{"compound": "P213 RhSi(111) on I4/mmm Bi2O2Se(112)", "method": "r2SCAN+rVV10", "shortest distance across the interface [Å]": 1.69, "interface dipole (ID) [eV]": 1.36}